DFT results

r²SCAN predicts that antisite gallium on the arsenic sublattice adjacent to a hydrogen interstitial in ZB gallium monoarsenide (charge -1, Cs symmetry, atom: the defect's H, with 2 Ga as neighbours) (remark: the cell may be too small) has a Ga–H–Ga valence angle of 130 °.